When an In atom (neighbours O at 2.01, 2.07, 2.12, 2.25 and 2.29 Å; nearest metal Zn at 3.10 Å; 1.98 Å from the defect) at an O vacancy (charge +1; the missing O was bonded to 3 In and 1 Ga; nearest metals In at 1.9 Å, In at 2.0 Å, Ga at 2.4 Å, In at 2.8 Å and Zn at 3.3 Å) in amorphous 2:1:1 indium-gallium-zinc oxide is calculated with HSE06 on r²SCAN geometries (remark: not checked against measurements; a learned potential made the glass; it may ionize in a larger cell; this method's Ga and In couplings were 30 to 70% too small in two measured radicals; the isotropic part lacks core polarization; this form is never the stable one in HSE06), the ¹¹⁵In isotropic hyperfine coupling constant is 285 MHz, the smallest-magnitude principal value of the ¹¹⁵In hyperfine tensor is 264 MHz, the principal ¹¹⁵In hyperfine coupling constant of intermediate magnitude is 267 MHz and the ¹¹⁵In hyperfine coupling tensor principal component (largest in magnitude) is 324 MHz.
When a C atom (bonded to 3 H and N; one of 4 alike) of intact adsorbed SiH2(NMe2)2 on amorphous Al2O3 with 7.2 OH per nm² (coverage 0.90 per nm²) is calculated with PBEsol ΔSCF on r²SCAN+rVV10 geometries (remark: its lab check passed, but had no case like this; one small patch, and a learned potential made the glass; the surface is metastable, as it has a lower form), the C 1s core ionization energy (relative to the vacuum level of the surface with no adsorbate, calibrated using one experimental peak) is 291.00 eV.